tetragonal In2O5SeSr3 (P4/mmm, #123) / PBEsol / isotropic shear modulus μ (Hill approximation) 26.50 GPa / Hill-averaged Young's modulus 72.02 GPa / elastic stiffness c11 150.4 GPa / elastic stiffness c12 114.8 GPa / elastic stiffness c13 49.15 GPa
rhombohedral Cd3MgSSe3 (R3m, #160) / MACE-MPA-0 (machine-learned potential) / isotropic shear modulus μ (Hill approximation) 14.44 GPa / Hill-averaged Young's modulus 38.92 GPa / highest Γ-point phonon frequency of the simulation cell 284.0 1/cm / excess enthalpy over a mechanical mixture of P-43m MgCd3S4 and P-43m MgCd3Se4 4.012 meV per atom / ν (Hill average) 0.348 / longitudinal sound speed in the polycrystalline material 3.667 km s⁻¹
tetragonal BaMoO8SrW (I-4, #82) / PET-OMat-S (machine-learned potential) / isotropic shear modulus μ (Hill approximation) 25.11 GPa / Hill-averaged Young's modulus 65.78 GPa / elastic stiffness c11 94.97 GPa / elastic stiffness c12 50.78 GPa / elastic stiffness c13 38.14 GPa / elastic stiffness c33 79.67 GPa
hexagonal HgP2 (P63/mmc, #194) / r²SCAN+D3(BJ) / isotropic shear modulus μ (Hill approximation) 18.80 GPa / Hill-averaged Young's modulus 47.40 GPa / elastic stiffness c11 121.6 GPa / elastic stiffness c12 23.57 GPa / elastic stiffness c13 9.05 GPa
In6P3NSb2 (P3m1) / PET-OMat-S (machine-learned potential) / isotropic shear modulus μ (Hill approximation) 20.10 GPa / Hill-averaged Young's modulus 53.02 GPa / elastic stiffness c11 71.31 GPa / elastic stiffness c12 35.67 GPa / elastic stiffness c13 32.00 GPa / elastic stiffness c33 100.1 GPa
SrAlGaS4 (I222) / PET-OMat-S (machine-learned potential) / isotropic shear modulus μ (Hill approximation) 20.88 GPa / Hill-averaged Young's modulus 52.42 GPa / highest Γ-point phonon frequency of the simulation cell 456.1 1/cm / excess enthalpy over a mechanical mixture of I422 SrAl2S4 and I422 SrGa2S4 0.553 meV per atom / ν (Hill average) 0.255 / longitudinal sound speed in the polycrystalline material 4.548 km s⁻¹
Mg6InAl (Amm2) / HSE06 / isotropic shear modulus μ (Hill approximation) 15.43 GPa / Hill-averaged Young's modulus 41.29 GPa / ν (Hill average) 0.338 / longitudinal sound speed in the polycrystalline material 4.814 km s⁻¹ / polycrystalline transverse sound velocity 2.381 km s⁻¹ / Debye temperature from elastic constants 284.2 K
tetragonal O8SbVY2 (I-4m2, #119) / PET-OMAD-S (machine-learned potential) / isotropic shear modulus μ (Hill approximation) 49.22 GPa / Hill-averaged Young's modulus 131.1 GPa / elastic stiffness c11 226.1 GPa / elastic stiffness c12 54.53 GPa / elastic stiffness c13 85.41 GPa / elastic stiffness c33 280.5 GPa